First-principles data

| Crystal | Space group | Case | Theory | Shortest Sn-O distance (among the unstrained crystal's neighbours, at the highest stress) [Å] | Longest Sn-O distance (among the unstrained crystal's neighbours, at the highest stress) [Å] | Shortest O-O distance (among the unstrained crystal's neighbours, at the highest stress) [Å] | Longest O-O distance (among the unstrained crystal's neighbours, at the highest stress) [Å] |
|---|---|---|---|---|---|---|---|
| SnO (stannous oxide) | P4/nmm | litharge structure, in tension along [001], other stresses relaxed | r2SCAN+rVV10 | 2.22 | 2.22 | 2.67 | 2.67 |